Ti2PtAl3 (R-3m) | r2SCAN meta-GGA (remark: without LO-TO splitting) | highest zone-center phonon frequency: 545 cm-1
In2C3N6 (C2/m) | r2SCAN+D4 | volume: 11.5 Å³/atom
Ca3SeC3 (Cmmm), +1.5% uniaxial strain along [010] | r2SCAN meta-GGA (remark: without LO-TO splitting) | highest zone-center phonon frequency: 1658 cm-1
MoSi2-type Ti2Zn (I4/mmm) | r2SCAN+SOC | volume: 16.1 Å³/atom
AlLaAg2 (R-3m) | GGA-PBEsol | volume: 22.0 Å³/atom
KLaSSe (R3m) | MACE-MPA-0 (machine-learned potential) | volume: 31.2 Å³/atom
AuSi (Pnma), on the lattice of AuAl | r2SCAN meta-GGA (remark: without LO-TO splitting) | highest zone-center phonon frequency: 301 cm-1
CdHgZn3Te5 (R3m) | Stillinger-Weber (force field) | lowest optical phonon at the zone centre (negative if imaginary): 25.93 cm⁻¹
TaNb4Mo (Cmmm), -1% uniaxial strain along [100] | r2SCAN meta-GGA | lattice constant a: 3.232 Å | lattice constant b: 13.99 Å | lattice constant c: 4.642 Å | density: 10.26 g/cm³ | mean distance to the nearest neighbour: 2.793 Å | shortest distance from Nb to its first shell of neighbours: 2.768 Å
BaSi2 (P4332), +2% biaxial strain in the (111) plane | SG4 | lowest optical phonon at the zone centre (negative if imaginary): 53.17 cm⁻¹
zirconium triselenide (P21/m), -1% uniaxial strain along [010] | GFN1-xTB (tight binding) (remark: without LO-TO splitting) | highest zone-center phonon frequency: 249 cm-1; vs observed: unstrained ZrSe3 (ZrSe3 type, P21/m): highest zone-centre phonon = 302 cm⁻¹ (Ag mode, Se-Se pair stretch, Raman)
MoB3 (R-3m), +2.4% biaxial strain in the (0001) plane | GGA-PBEsol (remark: without LO-TO splitting) | highest zone-center phonon frequency: 877 cm-1
stannite Cu2CdSnS4 (I-42m), at 6 GPa | GGA-PBEsol (remark: without LO-TO splitting) | highest zone-center phonon frequency: 374 cm-1
SrCaSc2Sb2O2 (Pmm2) | rVV10 | volume: 24.8 Å³/atom
K3Tl2InI6 (Cm) | r2SCAN meta-GGA | mean electron effective mass: 0.37 m_e
Na2Li2ZrO4 (C2/m) | GGA-PBEsol | bulk modulus: 71 GPa